DFT results

GGA-PBEsol predicts that Cu$_6$InO$_8$ [I4/mmm, tetragonal] has a DOS near E$_F$ (about ±0.4 eV) of 0.449 states/eV per atom.